Calculated properties

Compound  System  Method  Remark  Result
amorphous HfO2 bearing 6.7 OH groups per square nanometer  surface O atom (bonded to Hf, and to Si of the adsorbate; accepting an H bond from O; level with the adsorbate-free surface's top heavy atom) beside reacted SiMe2Cl2 (split into C2H6ClSi (on O) and Cl (on Hf)), coverage 0.84 × 10¹⁴ cm⁻²  PBEsol ΔSCF on r2SCAN+rVV10 geometries  its lab check passed, but had no case like this; one small patch, and a learned potential made the glass; other products may be lower  BE(O 1s) relative to E_vac of the surface prior to adsorption (single-line experimental calibration) 535.60 eV; XPS chemical shift of O 1s from the substrate component 1.09 eV
amorphous Ta2O5 bearing 4.7 OH groups per square nanometer  surface O atom (bonded to H and Ta, and to Hf of the adsorbate; level with the adsorbate-free surface's top heavy atom) beside the adsorbed product of the step O-H* + O-Hf(NMe2)3* → (O)2Hf(NMe2)2* + HNMe2 (earlier: Hf(NMe2)4 binds at O-H and loses NMe2 as HNMe2), coverage 0.79 × 10¹⁴ cm⁻²  r2SCAN ΔSCF on r2SCAN+rVV10 geometries  its lab check passed, but had no case like this; one small patch, and a learned potential made the glass; the surface is metastable, as it has a lower form; the product may have lower forms  BE(O 1s) relative to E_vac of the surface prior to adsorption (single-line experimental calibration) 537.29 eV; XPS chemical shift of O 1s from the substrate component 2.06 eV; initial-state part of BE(O 1s) − BE(substrate O 1s) 0.82 eV; final-state relaxation term in BE(O 1s) − BE(substrate O 1s) 1.24 eV
hydroxylated anatase TiO2(001) surface (4.7 terminal OH/nm²)  surface O atom (bonded to H and 2 Ti; 0.8 Å below the adsorbate-free surface's top heavy atom) beside intact adsorbed EtCOOH, coverage 0.78 × 10¹⁴ cm⁻²  r2SCAN ΔSCF on r2SCAN+rVV10 geometries  the real surface's full reconstruction is left out  BE(O 1s) relative to E_vac of the surface prior to adsorption (single-line experimental calibration) 536.89 eV; XPS chemical shift of O 1s from the substrate component 1.24 eV; initial-state part of BE(O 1s) − BE(substrate O 1s) -0.02 eV; final-state relaxation term in BE(O 1s) − BE(substrate O 1s) 1.26 eV
α-cristobalite SiO2(101) with 4.9 single silanols per nm²  surface O atom (bonded to H and Si, and to Mn of the adsorbate; level with the adsorbate-free surface's top heavy atom) beside the adsorbed product of the step O-Mn(EtCp)* + H2O → O-Mn(OH)* + EtCpH (earlier: Mn(EtCp)2 binds at O-H and loses EtCp as EtCpH), coverage 0.61 per nm²  r2SCAN ΔSCF on r2SCAN+rVV10 geometries  its lab check passed, but had no case like this; the product may have lower forms  BE(O 1s) relative to E_vac of the surface prior to adsorption (single-line experimental calibration) 539.64 eV; XPS chemical shift of O 1s from the substrate component 1.67 eV; initial-state part of BE(O 1s) − BE(substrate O 1s) 1.27 eV; final-state relaxation term in BE(O 1s) − BE(substrate O 1s) 0.40 eV
hydroxylated α-Al2O3(0001) surface with 15.3 bridging OH groups per nm²  surface O atom (bonded to 2 Al, and to Al of the adsorbate; level with the adsorbate-free surface's top heavy atom) beside the adsorbed product of the step O-AlMe(OiPr)* + H2O → O-Al(OH)(OiPr)* + CH4 (earlier: AlMe2(OiPr) monomer binds at O-H and loses Me as CH4), coverage 0.73 × 10¹⁴ cm⁻²  r2SCAN ΔSCF on r2SCAN+rVV10 geometries  its lab check passed, but had no case like this; the product may have lower forms  BE(O 1s) relative to E_vac of the surface prior to adsorption (single-line experimental calibration) 533.85 eV; XPS chemical shift of O 1s from the substrate component -0.39 eV; initial-state part of BE(O 1s) − BE(substrate O 1s) -0.79 eV; final-state relaxation term in BE(O 1s) − BE(substrate O 1s) 0.40 eV
hydroxylated monoclinic ZrO2(-111), with 4.5 bridging OH per nm²  surface O atom (bonded to H and Zr; 0.4 Å above the adsorbate-free surface's top heavy atom) beside intact adsorbed SiMe3(OMe), coverage 0.75 per nm²  PBEsol ΔSCF on r2SCAN+rVV10 geometries  its lab check passed, but had no case like this; a bond of the surface opens  BE(O 1s) relative to E_vac of the surface prior to adsorption (single-line experimental calibration) 535.39 eV; XPS chemical shift of O 1s from the substrate component 0.56 eV
bare (0001)-oriented cobalt surface  O atom (bonded to C, and to 2 Co of the surface) of intact adsorbed EtCOOH, coverage 1.19 × 10¹⁴ cm⁻²  RPBE ΔSCF on r2SCAN+rVV10 geometries  its lab check passed, but had no case like this  EB(O 1s) (EF = 0, calibrated to one experimental line) 532.57 eV
hydroxyl-covered hexagonal La2O3(0001) bearing 10.0 OH groups per square nanometer  surface O atom (bonded to H and 3 La; 0.3 Å below the adsorbate-free surface's top heavy atom) beside the adsorbed product of the step O-H* + TaCl5 → O-TaCl4* + HCl, coverage 0.83 × 10¹⁴ cm⁻²  r2SCAN ΔSCF on r2SCAN+rVV10 geometries  its lab check passed, but had no case like this; one of several forms of this termination; the surface is metastable, as it has a lower form; the product may have lower forms; a little less sure, as it converged slowly  BE(O 1s) relative to E_vac of the surface prior to adsorption (single-line experimental calibration) 534.18 eV
amorphous InGaZnO4 with 6.9 OH per nm²  surface O atom (bonded to Ga and In, and to In of the adsorbate; 2.0 Å below the adsorbate-free surface's top heavy atom; one of 2 alike) beside the adsorbed product of the step O-InCl2* + H2O → O-InCl(OH)* + HCl (earlier: InCl3 monomer binds at O-H and loses Cl as HCl), coverage 0.86 per nm²  PBEsol ΔSCF on r2SCAN+rVV10 geometries  its lab check passed, but had no case like this; one small patch, and a learned potential made the glass; the surface is metastable, as it has a lower form; the product may have lower forms  BE(O 1s) relative to E_vac of the surface prior to adsorption (single-line experimental calibration) 535.08 eV; XPS chemical shift of O 1s from the substrate component 0.44 eV
hydroxylated (0001) slab of wurtzite ZnO (bridging OH: 5.6 nm⁻²)  surface O atom (bonded to H and Zn, and to Ta of the adsorbate; donating an H bond to O; 0.4 Å above the adsorbate-free surface's top heavy atom) beside the adsorbed product of the step O-H* + Ta(NMe2)5 → O-Ta(NMe2)4* + HNMe2, coverage 0.92 × 10¹⁴ cm⁻²  PBEsol ΔSCF on r2SCAN+rVV10 geometries  its lab check passed, but had no case like this; the slab has an unscreened polarization field; the slab's own field lowers the top's lines by roughly 0.2 eV against the substrate's; the product may have lower forms  BE(O 1s) relative to E_vac of the surface prior to adsorption (single-line experimental calibration) 534.01 eV; XPS chemical shift of O 1s from the substrate component 0.49 eV
OH-covered β-Ga2O3(010) (terminal hydroxyl density 5.8 nm⁻², bridging hydroxyl density 5.8 nm⁻²)  surface O atom (bonded to 2 Ga, and to Ga of the adsorbate; 2.1 Å below the adsorbate-free surface's top heavy atom) beside the adsorbed product of the step O-GaMe2* → O-Ga(CH2)* + CH4 (earlier: GaMe3 binds at O-H and loses Me as CH4), coverage 0.73 × 10¹⁴ cm⁻²  r2SCAN ΔSCF on r2SCAN+rVV10 geometries  its lab check passed, but had no case like this; the product may have lower forms  BE(O 1s) relative to E_vac of the surface prior to adsorption (single-line experimental calibration) 535.86 eV; XPS chemical shift of O 1s from the substrate component 0.12 eV; initial-state part of BE(O 1s) − BE(substrate O 1s) -0.17 eV; final-state relaxation term in BE(O 1s) − BE(substrate O 1s) 0.29 eV
hydroxylated MgO(111), with 13.1 bridging OH per nm²  surface O atom (bonded to 2 H and 3 Mg; donating an H bond to Br, donating 2 H bonds to O; 0.2 Å above the adsorbate-free surface's top heavy atom) beside reacted HBr (split into Br (with no bond to the surface) and H (on O)), coverage 1.09 per nm²  PBEsol ΔSCF on r2SCAN+rVV10 geometries  its lab check passed, but had no case like this; other products may be lower  BE(O 1s) relative to E_vac of the surface prior to adsorption (single-line experimental calibration) 536.03 eV; XPS chemical shift of O 1s from the substrate component 3.66 eV
amorphous Al2O3 film between (111)-oriented platinum electrodes  O atom (bonded to 4 Al at 1.82 to 2.16 Å; 2.8 Å into the amorphous Al2O3 from the electrode's outer plane) in a stack  r2SCAN ΔSCF  atoms' shifts narrowly missed their lab check; one small model of the interface; the oxide's binding energies are probably too high  O 1s core-electron binding energy (CEBE) from the Fermi level, with one-line calibration to experiment 530.38 eV
OH/H-terminated Si(100)-(2×1) (one of each per dimer, all OH on the same side of the dimer row)  surface O atom (bonded to H and Si, and to Sn of the adsorbate; donating an H bond to O; level with the adsorbate-free surface's top heavy atom) beside intact adsorbed SnCl4, coverage 0.85 × 10¹⁴ cm⁻²  r2SCAN ΔSCF on r2SCAN+rVV10 geometries  its lab check passed, but had no case like this; the surface is metastable, as it has a lower form; at best metastable, as a reacted form is lower  BE(O 1s) relative to E_vac of the surface prior to adsorption (single-line experimental calibration) 537.21 eV
clean (110)-oriented InP surface  O atom (bonded to C, and to In of the surface; accepting an H bond from O) of intact adsorbed hexafluoroacetylacetone (enol), coverage 0.68 × 10¹⁴ cm⁻²  HSE06 ΔSCF on r2SCAN+rVV10 geometries  its lab check passed, but had no case like this  BE(O 1s) relative to E_vac of the surface prior to adsorption (single-line experimental calibration) 535.96 eV
clean (110)-oriented GaAs surface  O atom (bonded to Ga and As of the surface) of adsorbed atomic O, coverage 0.74 × 10¹⁴ cm⁻²  HSE06 ΔSCF on r2SCAN+rVV10 geometries  its lab check passed, but had no case like this; a bond of the surface opens  BE(O 1s) relative to E_vac of the surface prior to adsorption (single-line experimental calibration) 534.68 eV
amorphous ZrO2 between Pt(111) electrodes  mean line of the regular O atoms 3 to 5.5 Å from the metal in the amorphous ZrO2 in a stack  r2SCAN ΔSCF  one small model of the interface; the oxide's binding energies are probably too high  O 1s core-electron binding energy (CEBE) from the Fermi level, with one-line calibration to experiment 529.15 eV
β-Si3N4(0001) surface with 6.0 NH2 and 6.0 NH groups per nm²  O atom (in a molecule with no bond to the surface; bonded to C and Si; one of 4 alike) of intact adsorbed Si(OEt)4, coverage 0.67 × 10¹⁴ cm⁻²  r2SCAN ΔSCF on r2SCAN+rVV10 geometries  its lab check passed, but had no case like this  BE(O 1s) relative to E_vac of the surface prior to adsorption (single-line experimental calibration) 537.05 eV